Computed values

formula & symmetry & system & theory & mean atomic volume [A^3/atom] \\
\hline
W₂MoCo₃ & Pmm2 & at 1.5 GPa & r²SCAN & 13 \\
Pd₃Cu₇ & C2/m & - & HISS & 13 \\